r2SCAN+SOC predicts that holes in Ca2BiO6As (space group Cmc2_1) (remark: The holes are so heavy that they may hop rather than move in bands, which the calculation assumes) has a highest power factor over relaxation time (300 K) of 7.7 ×10¹⁰ W/(m K² s), a highest power factor over relaxation time (600 K) of 10 ×10¹⁰ W/(m K² s) and a highest power factor over relaxation time (900 K) of 10 ×10¹⁰ W/(m K² s).
HSE06+SOC predicts that conduction electrons in Al3AsTe3 (space group Cm) has a highest power factor over relaxation time (with a coefficient of at least 100 microvolt per K, 300 K) of 10 ×10¹⁰ W/(m K² s).